Computed values

* Cd2HgTe4Zn [Pmm2]: WC (remark: doubtful: it includes the strain energy of another functional's geometry) energy of mixing from HgZn3Te4 and HgCd3Te4 in the Pmm2 structure 4.551 meV/atom